When dissociation of adsorbed AlHI into AlH* and I* on Al-terminated Al₃Ti(110) is calculated with r2SCAN+rVV10//rev-vdW-DF2 (remark: the same calculation in rev-vdW-DF2 missed its lab check; the top lies below the separated reactants or products), the barrier height from the adsorbed reactant to the transition state is 0.16 eV.

We ran RPBE//rev-vdW-DF2 on BCl* → B* + Cl* on Rh(111) and found that its barrier height from the adsorbed reactant to the transition state is 1.33 eV.

We ran optB88-vdW//rev-vdW-DF2 on the SiI(CH₃)₃* fragmentation step giving SiI(CH₃)₂* + CH₃* on an Cu(111) slab (remark: the same calculation in rev-vdW-DF2 missed its lab check; only an estimate, as no saddle converged) and found that its barrier height from the adsorbed reactant to the transition state is 1.11 eV and its apparent activation energy relative to the gas-phase reactant is 0.34 eV.

We ran rev-vdW-DF2 on the reaction Hf(N(CH3)2)4(NH)* → Hf(N(CH3)2)4* + NH* on Hf/N-terminated HfN(100) (remark: this method missed its lab check; the program warned about an electronic state) and found that its barrier height from the adsorbed reactant to the transition state is 1.94 eV.

When loss of one H atom from adsorbed COOH to the surface, forming CO₂* and H*, on Si-terminated WSi₂(112) in the tetragonal phase is calculated with optB88-vdW//rev-vdW-DF2 (remark: the same calculation in rev-vdW-DF2 missed its lab check), the barrier height from the adsorbed reactant to the transition state is 0.16 eV.

We ran RPBE//rev-vdW-DF2 on dissociation of adsorbed SiH₃ into SiH₂* and H* on Si-terminated Mo₃Si(110) (remark: the top lies below the separated reactants or products) and found that its barrier height from the adsorbed reactant to the transition state is 0.10 eV.

We ran rev-vdW-DF2 on dissociation of adsorbed cyclo[C(CHC)CHCCHCHCH] into cyclo[C(CHC)CCCHCHCH]* and H* on Ru(0001) (remark: this method missed its lab check) and found that its barrier height from the adsorbed reactant to the transition state is 0.87 eV.

We ran optB88-vdW//rev-vdW-DF2 on the decomposition of surface-bound CH₃C(C)N to surface-bound CH₃CC and nitrogen adatom on Co(0001) (remark: the same calculation in rev-vdW-DF2 missed its lab check) and found that its barrier height from the adsorbed reactant to the transition state is 0.89 eV.

We ran r2SCAN+rVV10//rev-vdW-DF2 on CH₃O* dissociation to CH₃* + O* on the CoSi(100) surface exposing both Co and Si (remark: the same calculation in rev-vdW-DF2 missed its lab check; the energy of spin polarization is rev-vdW-DF2's; the slab's lower magnetic state isn't used) and found that its barrier height from the adsorbed reactant to the transition state is 1.58 eV.

We ran optB88-vdW//rev-vdW-DF2 on the reaction CpH* → (Cp)* + H* on Al/Ni-terminated NiAl(110) precovered with 6.4 Al(CH3) per nm² (simulation cell of 0.94 nm² in the surface plane) (remark: the same calculation in rev-vdW-DF2 missed its lab check on clean surfaces' barriers; the layer rearranges into a higher form than its reference, and a lower one may exist) and found that its barrier height from the adsorbed reactant to the transition state is 2.56 eV, its E_a,rev (from separately adsorbed products) is 1.25 eV and its apparent activation energy relative to the gas-phase reactant is 2.20 eV.

When the reaction Mo((CH3)3CN)* → Mo(CH3C(CH2)(CH3)N)* + H* on Si-terminated hexagonal MoSi2(10-11) is calculated with r2SCAN+rVV10//rev-vdW-DF2 (remark: the same calculation in rev-vdW-DF2 missed its lab check), the barrier height from the adsorbed reactant to the transition state is 1.75 eV.

We ran r2SCAN+rVV10//rev-vdW-DF2 on the reaction Al(N(CH3)2)2(Me-amd)* → Al(N(CH3)2)(Me-amd)* + N(CH3)2* on Al-terminated θ-CuAl2(001) (Me-amd: N,N'-dimethylacetamidinate) (remark: the same calculation in rev-vdW-DF2 missed its lab check) and found that its barrier height from the adsorbed reactant to the transition state is 1.31 eV and its apparent activation energy relative to the gas-phase reactant is -1.57 eV.

We ran optB88-vdW//rev-vdW-DF2 on the dissociation of adsorbed AlI into adsorbed Al and I on the Al-terminated Al₃Ta(110) surface (remark: the same calculation in rev-vdW-DF2 missed its lab check; the surface itself rearranges; the saddle has no imaginary mode on a rigid slab) and found that its barrier height from the adsorbed reactant to the transition state is 0.13 eV.

When the elementary step *SiHI → *SiH + *I on the Ni/Si-terminated (010) facet of NiSi in the cell setting with b < a < c is calculated with r2SCAN+rVV10//rev-vdW-DF2 (remark: the same calculation in rev-vdW-DF2 missed its lab check), the barrier height from the adsorbed reactant to the transition state is 0.24 eV.

When N₂H₄* → NH₂NH* + H* on Mo(110) precovered with 6.2 Br/nm² (simulation cell of 1.12 nm² in the surface plane) is calculated with rev-vdW-DF2 (remark: this method missed its lab check on clean surfaces' barriers), the barrier height from the adsorbed reactant to the transition state is 0.74 eV, the E_a,rev (from separately adsorbed products) is 1.76 eV and the coverage-induced shift of the transition-state energy from its clean-surface value, both relative to the gas phase is 0.39 eV.

When the decomposition of CHNH₂* to CNH₂* and H* on the Sc/Si-terminated (010) surface of ScSi indexed with c < a < b is calculated with rev-vdW-DF2 (remark: this method missed its lab check; the program warned about an electronic state), the barrier height from the adsorbed reactant to the transition state is 0.91 eV.

We ran RPBE//rev-vdW-DF2 on the reaction cyclo[C(CH2CH3)(SiH2)CHCHCHCH]* → (EtCp)* + SiH2* on Si-terminated CoSi2(111) and found that its barrier height from the adsorbed reactant to the transition state is 0.50 eV.

We ran RPBE//rev-vdW-DF2 on the decomposition of surface-bound CF₂O to surface-bound CF₂ and oxygen adatom on Ir(111) (remark: the reactant is unbound in this method, so this means little) and found that its barrier height from the adsorbed reactant to the transition state is 0.76 eV.

When the reaction Ti(CH3CH(CH3)O)2(NH)* → Ti(CH3CH(CH3)O)2* + NH* on N/Ti-terminated TiN(100) is calculated with optB88-vdW//rev-vdW-DF2 (remark: the same calculation in rev-vdW-DF2 missed its lab check), the barrier height from the adsorbed reactant to the transition state is 2.33 eV.

We ran r2SCAN+rVV10//rev-vdW-DF2 on the dissociation of CH₂C(CH)CH₂* into CH₂C(C)CH₂* and H* on N-terminated ε-TaN(101̄1) (remark: the same calculation in rev-vdW-DF2 missed its lab check) and found that its barrier height from the adsorbed reactant to the transition state is 0.91 eV.

We ran r2SCAN+rVV10//rev-vdW-DF2 on the reaction SiF3N(CH3)2* → N(CH3)2* + SiF3* on Si-terminated PtSi(011) (axes b < a < c) (remark: the same calculation in rev-vdW-DF2 missed its lab check) and found that its barrier height from the adsorbed reactant to the transition state is 0.33 eV and its apparent activation energy relative to the gas-phase reactant is -0.76 eV.

When the reaction CH3N(CH2)CH3* → CH3N(CH)CH3* + H* on Ni-terminated δ-Ni2Si(100) (axes b < a < c) is calculated with optB88-vdW//rev-vdW-DF2 (remark: the same calculation in rev-vdW-DF2 missed its lab check), the barrier height from the adsorbed reactant to the transition state is 0.90 eV.

When dissociation of adsorbed SiBr₂Cl₂ into SiBr₂Cl* and Cl* on Si-terminated Mo₅Si₃(110) is calculated with RPBE//rev-vdW-DF2 (remark: the reactant is unbound in this method, so this means little), the barrier height from the adsorbed reactant to the transition state is 0.76 eV.

We ran RPBE//rev-vdW-DF2 on the reaction NbH3Cp2* → NbH2Cp2* + H* on Si-terminated NbSi2(10-12) precovered with 4.9 I per nm² (simulation cell of 2.05 nm² in the surface plane) (remark: the surface itself rearranges; the barrier may be far too high, as the path may not begin at the reactant's lowest pose; the layer rearranges into a higher form than its reference, and a lower one may exist; the reactant is unbound in this method, so this means little) and found that its barrier height from the adsorbed reactant to the transition state is 2.71 eV.